DFT results

crystal	space group	system	functional	remark	result
TaTe4	C2/c	cobalt-for-tantalum substitution, 1 in 6	TM	doubtful: the moment doesn't fit the electron count, so bands are partly filled on this k-mesh	total spin moment per cell 2.981 μ_B; maximum site-projected spin moment 1.909 μ_B
Pt2HfS3Se3	-	nitrogen-for-sulfur substitution (site 2 of 3) in a sheet, 1 in 9	DFT-PBEsol	-	total spin moment per cell 0.990 μ_B; maximum site-projected spin moment 0.491 μ_B
ZrNa2Ge2O7	P-1	fluorine-for-oxygen substitution (site 4 of 7), 1 in 14	DFT-r2SCAN	-	total spin moment per cell 1 μ_B
ZrS2Br2	-	antimony-for-sulfur substitution (site 1 of 2) in a sheet, 8.33% Sb	DFT-r2SCAN	-	total spin moment per cell 1 μ_B; maximum site-projected spin moment 0.179 μ_B
Al3FeSc12	P4/mmm	manganese-for-scandium substitution (site 2 of 5), 1 in 24	DFT-PBEsol	doubtful	total spin moment per cell 3.944 μ_B
Sr3SiO5	P4/ncc	indium-for-strontium substitution (6-fold site), 1 in 12	DFT-PBEsol	-	total spin moment per cell 1 μ_B; maximum site-projected spin moment 0.175 μ_B
GaInPAs	P2	neutral missing phosphorus atom (site 1 of 2), 24-atom cell	r2SCAN+D4	doubtful: the moment doesn't fit the electron count, so bands are partly filled on this k-mesh	total spin moment per cell 0.667 μ_B; maximum site-projected spin moment 0.111 μ_B
CdZn2Te3	Cmc21	neutral interstitial hydrogen atom, 36-atom cell	vdW-DF2	doubtful	total spin moment per cell 0.497 μ_B; maximum site-projected spin moment 0.099 μ_B
tetragonal GaAgS2	-	yttrium-for-silver substitution, 1 in 16	DFT-r2SCAN	doubtful: the moment doesn't fit the electron count, so bands are partly filled on this k-mesh	total spin moment per cell 1.546 μ_B; maximum site-projected spin moment 0.327 μ_B
Pd12Ca	P6/mmm	nickel-for-palladium substitution (10-fold site), 1 in 36	GAM	doubtful	total spin moment per cell 5.252 μ_B
NaCl	-	neutral chlorine self-interstitial, 32-atom cell	DFT-r2SCAN	-	total spin moment per cell 1 μ_B; maximum site-projected spin moment 0.375 μ_B
Ti3La4O12	R-3	gold-for-titanium substitution (site 1 of 2), 1 in 6	r2SCAN+D3(BJ)-ATM	-	total spin moment per cell 1 μ_B; maximum site-projected spin moment 0.357 μ_B